formula & symmetry & case & theory & result \\
\hline
Pt2Ge2TeSe & P21 & 4 + 4 superlattice & hybrid DFT (HSE06) & formation energy from the elements -0.61 eV per atom \\
V4C2SnGe & P-6m2 & 1 + 1 superlattice & DFT (r2SCAN) & density 6.927 g cm⁻³; nearest-neighbor distance averaged over all atoms 2.212 Å; unit cell dimension a 3.050 Å; unit-cell parameter c 12.47 Å; avg. distance from Sn to its 12 NNs 2.952 Å; avg. distance from Ge to its 12 NNs 2.829 Å \\
ScInTe$_{2}$ & P$\bar{3}$m1 & SL with (m, n) = (3, 3) & DFT-PBEsol & volume per atom 28.3 Å³ per atom \\
Ba$_{2}$H$_{2}$O$_{2}$BrCl & P3m1 & SL with (m, n) = (2, 2) & optPBE-vdW & CBM effective mass 0.41 mₑ \\